formula  method  shortest tungsten-tungsten distance [angstrom]
the Σ3 (33-2)/(-1 -1 14)[1-10] asymmetric tilt grain boundary in bcc W  r²SCAN  2.54